Simulation summary

amorphous Al2O3 with 7.2 OH per 100 Å² of surface, reaction MoCl5 → MoCl4* + Cl* at a full inhibitor layer of pivalic acid (bound by tBuCOOH + OH* → C5H9O2* + H2O; 3.6 per nm²), 1.11 nm² cell, gas at 10 Pa
functional: transition-state theory on HSE06-D3(BJ)//r2SCAN+rVV10
remark: not checked against measurements; from a constrained structure, not a true saddle; one patch of a glass that a learned potential made; the slab has a lower form; with estimated vibrations
common logarithm of the forward reaction rate coefficient (per second, from the adsorbed state) at 400 °C: -16.4

reaction Ru(Me-amd)2* → Ru(CH3NC(CH2)NCH3)(Me-amd)* + H* on Ru(10-11), Me-amd: N,N'-dimethylacetamidinate
functional: optB88-vdW//rev-vdW-DF2
remark: this method puts whole depositions too far uphill
reaction energy E_rxn, non-interacting separate adsorbates: -0.37 eV